1. F-43m AgI(110) on Fd-3m Si(111), fit 4: r²SCAN+rVV10 shortest interatomic distance across the interface 2.38 Å
2. film of ZrSi₂(010) on Pd₇Se₄(100): r²SCAN+rVV10 work of separation per unit area 3.31 J/m2, shortest interatomic distance across the interface 2.30 Å, work function of ZrSi₂ minus that of Pd₇Se₄ -0.921 eV
3. film of Li(100) on SrPd₅(101̄0), lattice match 2: r²SCAN+rVV10 work of separation per unit area 2.92 J/m2, shortest interatomic distance across the interface 2.33 Å, work function of Li minus that of SrPd₅ -2.25 eV
4. Tl deposited on CdTe(110): r²SCAN with HSE06 band edges (remark: this method failed a lab check: a barrier's change between two contacts on one III–V crystal; this method failed a lab check: a barrier's change between two nitrides or other such compounds on Si or Ge) φBn 0.297 eV, φBp 0.946 eV
5. film of SrPd₂(111) on rhombohedral Al₂O₃(0001): r²SCAN+rVV10 (remark: this method failed a lab check: work of separation) work of separation per unit area 1.73 J/m2
6. film of Sr₃P₂O₈(011̄2) on rhombohedral GeTe(112̄0): r²SCAN+rVV10 work of separation per unit area 0.452 J/m2, shortest interatomic distance across the interface 1.93 Å, interface dipole -1.12 eV
7. film of Sr(101̄1) on K₂MgH₄(001): r²SCAN+rVV10 (remark: this method failed a lab check: work of separation) work of separation per unit area 0.278 J/m2
8. Cmcm ScGe2(010) on F-43m AlSb(100): r²SCAN+rVV10 shortest interatomic distance across the interface 2.47 Å, interface dipole 0.585 eV
9. hexagonal Hf₃C₂S (P6₃/mmc): r²SCAN net spin moment 0.00 μB per atom
10. Nb3Te (Pm-3n), partner: MgO(001), face: (1 1 0): r²SCAN+rVV10 adhesion energy per unit area on MgO(001) at the r²SCAN+rVV10 level 1.56 J/m2, Wad/W_coh with MgO(001) (r²SCAN+rVV10) 0.40
11. Fm-3m TmN(100) on Pmc21 AlGaN2(100) [wurtzite (11-20)]: r²SCAN+rVV10 with HSE06 band edges (remark: 4f levels left out) hole barrier from TmN into AlGaN₂ 1.85 eV, electron barrier from AlGaN₂ into TmN -1.60 eV
12. orthorhombic V₃C (Cmcm): r²SCAN ΔEf -0.40 eV atom⁻¹